Computed values

Within r2SCAN with the gap of HSE06, with independent particles, SrZnOSe in Cmcm is found to have a film k at 193 nm of 1.46 and a real part of the film's complex refractive index at 193 nm of 2.38.